First-principles data

| Compound | Symmetry | System | Theory | Remark | Result |
|---|---|---|---|---|---|
| Pt interstitial in a-Ru₃₇Ta₃₇N₂₆ | - | seeded in the largest open-volume sites and relaxed, site-averaged | RPBE on r2SCAN geometries | not checked against measurements; a learned potential made the glass | E_sol (ref. bulk Pt) 0.29 eV |
| an extra Mo atom in amorphous TiSi2O6 | - | charge +1, Fermi level at mid-gap, mean over cells' lowest sites | DFT (r2SCAN) | not checked against measurements; a learned potential made the glass | E_sol (ref. bulk Mo) 1.41 eV; incorporation energy relative to an isolated Mo atom -4.21 eV |
| CuAl2 | I4/mcm | Bi on Al's site | optB86b-vdW on r2SCAN geometries | not checked against measurements | dissolution energy of Bi with elemental bulk Bi and Al as reference states 1.30 eV |
| NbSi₂ | P6₂22 | rhodium interstitial (Rhᵢ) | RPBE on r2SCAN geometries | not checked against measurements | dissolution energy of Rh, referenced to bulk Rh 1.86 eV |
| an extra La atom in amorphous TaB2 | - | relaxed from the largest voids, mean over sites | DFT (r2SCAN) | not checked against measurements; a learned potential made the glass | E_sol (ref. bulk La) 2.86 eV |
| amorphous Hf2Si2O5N2 | - | one triplet O2 molecule, at one cell's lowest site, centred 2.42 Å from the nearest atom of the undisturbed glass, closest contact O to Hf 2.28 Å | rev-vdW-DF2 on r2SCAN+rVV10 geometries | not checked against measurements; a learned potential made the glass; the search can miss sites where the gas takes an electron or reacts; the gas is partly an ion, which semilocal DFT favours; some of the gas's spin passes to the glass | solution energy E_sol (gas-phase reference, negative = bound) -0.48 eV |
| AlCTi₂ | P6₃/mmc | gallium-for-titanium substitution (GaTi) | RPBE on r2SCAN geometries | not checked against measurements | dissolution energy of Ga with elemental bulk Ga and Ti as reference states 2.93 eV |
| V interstitial in a-Cu₅₀Zr₅₀ | - | seeded in the largest open-volume sites and relaxed, site-averaged | DFT (r2SCAN) | not checked against measurements; a learned potential made the glass | E_sol (ref. bulk V) 0.74 eV; transition-state solution energy for the easiest hop, relative to bulk vanadium 1.42 eV |